gaseous NbH3Cp2 was studied in PBE0-D3(BJ), where its shortest Nb-C distance (centre to ligand) equals 2.378 Å, its longest Nb-C distance (centre to ligand) equals 2.392 Å, its shortest Nb-H distance (centre to ligand) equals 1.730 Å, its longest Nb-H distance (centre to ligand) equals 1.745 Å, its intrinsic atomic orbital charge on the central Nb equals 0.72 e and its Bader charge on the central Nb equals 1.69 e.
Within PBE0-D3(BJ), gaseous [NbMe5]2 is found to have a shortest Nb-C distance (centre to ligand) of 2.142 Å, a longest Nb-C distance (centre to ligand) of 2.163 Å, an intrinsic atomic orbital charge on the central Nb of 1.46 e, a Bader charge on the central Nb of 2.15 e and a distance between the two central atoms of 5.711 Å.